compound & symmetry & system & functional & result \\
\hline
tetragonal Cs2PdCuCl6 & I4/mmm & S incorporated on the Cl sublattice (S_Cl) (next to 1 Cu), 1 in every 24 substituted & r2SCAN meta-GGA & cell length a 7.154 Å; lattice constant c 9.980 Å; mean nearest-neighbor distance dNN of the dopant site 2.219 Å; volume change per atom -0.434 % \\
orthorhombic AgSnInSe3 & Cmcm & Ge incorporated on the Sn sublattice (Ge_Sn), 1 in every 6 substituted & r2SCAN meta-GGA & cell length a 3.935 Å; cell parameter along the b axis 14.15 Å; lattice constant c 10.94 Å; average distance from the dopant site to its 6 nearest neighbors 2.803 Å; volume change per atom -1.016 % \\
CaVB4 & P6/mmm & Ti substituting for V, 1 in 4 & r2SCAN meta-GGA & cell length a 3.059 Å; lattice constant c 7.262 Å; average distance from the dopant site to its 12 nearest neighbors 2.350 Å; volume change per atom 1.389 % \\
orthorhombic Sr2Au3Al & Pmm2 & - & r2SCAN meta-GGA & cell length a 4.113 Å; cell parameter along the b axis 4.604 Å; lattice constant c 8.084 Å; ρ_calc 8.604 g/cm3; average nearest-neighbor distance ⟨dNN⟩ 2.829 Å; avg. distance from Al to its 3 NNs 2.546 Å \\
orthorhombic NbWS3Te & Pmm2 & Fe incorporated on the W sublattice (Fe_W) (6-fold site), 12.5% Fe substitution & r2SCAN+rVV10 & cell length a 3.345 Å; cell parameter along the b axis 12.88 Å; lattice constant c 5.770 Å; average distance from the dopant site to its 6 nearest neighbors 2.352 Å; volume change per atom -0.509 % \\
delafossite ScCuO2 & R-3m & Al incorporated on the Cu sublattice (Al_Cu), 1 in every 7 substituted & r2SCAN meta-GGA & cell length a 3.237 Å; lattice constant c 16.87 Å; average distance from the dopant site to its 2 nearest neighbors 1.756 Å; volume change per atom 0.619 % \\
tetragonal RhAl5 & I4/mcm & - & r2SCAN meta-GGA & cell length a 6.387 Å; lattice constant c 9.668 Å \\
monoclinic Ag4Sn2Se5 & C2/m & Sb incorporated on the Sn sublattice (Sb_Sn), 1 in every 6 substituted & r2SCAN meta-GGA & cell length a 7.293 Å; cell parameter along the b axis 4.210 Å; lattice constant c 18.38 Å; average distance from the dopant site to its 6 nearest neighbors 2.919 Å; volume change per atom 0.519 % \\
rhombohedral Sc2MoAl3 & R-3m & Hf incorporated on the Sc sublattice (Hf_Sc), 1 in every 16 substituted & r2SCAN meta-GGA & cell length a 5.348 Å; lattice constant c 13.08 Å; average distance from the dopant site to its 16 nearest neighbors 3.153 Å; volume change per atom -0.262 % \\
orthorhombic In2AlSb3 & Imm2 & - & HSE06 hybrid DFT & cell length a 4.538 Å; cell parameter along the b axis 13.60 Å; lattice constant c 6.415 Å; ρ_calc 5.216 g/cm3; average nearest-neighbor distance ⟨dNN⟩ 2.725 Å; shortest interatomic distance d_min 2.669 Å \\
SrLa3Au4 & P4/mmm & - & r2SCAN meta-GGA & cell length a 5.361 Å; lattice constant c 7.510 Å \\
cubic TiC & - & Cr incorporated on the Ti sublattice (Cr_Ti), 6.25% Cr substitution & DFT (PBEsol) & cell length a 4.275 Å; average distance from the dopant site to its 6 nearest neighbors 2.096 Å; volume change per atom -1.263 % \\
trigonal SrRh2O6 & P-31m & - & DFT (PBEsol) & cell length a 5.198 Å; lattice constant c 5.154 Å \\
Al8P2As3Sb3 & Cm & Te substituting for Sb (site 1 of 3), 1 in 12 & r2SCAN meta-GGA & cell length a 26.86 Å; cell parameter along the b axis 4.114 Å; lattice constant c 7.116 Å; average distance from the dopant site to its 4 nearest neighbors 2.704 Å; volume change per atom -0.181 % \\
wolframite-type MgWO4 & P2/c & Ag substituting for W, 1 in 4 & r2SCAN meta-GGA & cell length a 4.657 Å; cell parameter along the b axis 5.660 Å; lattice constant c 5.004 Å; average distance from the dopant site to its 6 nearest neighbors 1.993 Å; volume change per atom 0.563 % \\
tetragonal SrLa2InN & P4/mmm & - & r2SCAN meta-GGA & cell length a 5.137 Å; lattice constant c 5.253 Å \\